First-principles data

r2SCAN+rVV10 run on AuZn (110) grown on Ba₂ZnAs₂ (010) finished: minimum interfacial distance = 2.43 Å, interfacial dipole = 2.51 eV
r2SCAN+rVV10 run on P63/mmc Nd(0001) on P63mc ZnO(0001)A finished: minimum interfacial distance = 2.26 Å, interfacial dipole = -0.580 eV